First-principles data

- WRuCu2 (I4/mmm): MACE-MPA-0 (machine-learned potential) single-crystal elastic constant C44 120.1 GPa, polycrystalline Poisson's ratio ν (Hill average) 0.357, longitudinal sound speed in the polycrystalline material 5.155 km s⁻¹, polycrystalline transverse sound velocity 2.431 km s⁻¹, θD from the mean sound velocity 342.3 K
- AgPbSeF (P4/nmm): RS-DDH calculated Eg (direct) 2.304 eV
- MgYPdAu (F-43m): PBEsol bulk modulus K 97 GPa
- BaAg2SnS3Se (P1): SOGGA E_form -0.75 eV atom⁻¹
- CaZr2Pt3 (P4/mmm): SCAN density of states within about 0.2 eV of the Fermi energy 0.607 states/eV per atom
- ScAg2Ga (P4/mmm), cell parameters taken from ScPd2Ga: HSE06 calculated band gap 0.00 eV
- SbSe (P-3m1), cell parameters taken from SbS: rVV10 min. optical phonon freq. at Γ (imag. as negative) 27.78 cm^-1
- Zn2CdTe3 (Cmc21): vdW-DF3-opt1 electron band mass 0.07 m0